Simulation summary

Crystal & Space group & System & Theory & Remark & Substitution energy [eV] \\
\hline
Ga₅AlSb₆ & Pmm2 & Si-for-Al substitution, 1 in every 4 substituted & PET-MAD-S 1.6+D3(BJ) (machine-learned potential) & - & 1.0 \\
cubic antiperovskite Ca₃GeO & Pm3̄m & S-for-O substitution, 1 in every 8 substituted & r²SCAN & - & 3.7 \\
MgLa₂GeO₆ & R3̄ & Sn-for-Mg substitution, 1 in every 4 substituted & PBEsol & - & 6.1 \\
NbVCu₂Ge₄ & P4mm & Ta-for-vanadium substitution, 1 in every 4 substituted & vdW-DF3-opt1 & doubtful: it includes the strain energy of another functional's geometry & -0.2 \\
CoCu₃Al₆ & P3m1 & Hg-for-Al substitution (site 6 of 6), 1 in every 18 substituted & WC & doubtful: it includes the strain energy of another functional's geometry & 0.3 \\
Cu₂ZnSiS₄ & Pc & Sb-for-Si substitution, 1 in every 4 substituted & r2SCAN+D3(BJ) & doubtful: it includes the strain energy of another functional's geometry & 2.7 \\
ScNi₄Ga & F4̄3m & Au-for-Ni substitution, 1 in every 16 substituted & vdW-DF-cx & doubtful: it includes the strain energy of another functional's geometry & 0.5 \\
WCrCo₂ & P4/mmm & Hf-for-W substitution, 1 in every 8 substituted & HSE06 & - & -0.2 \\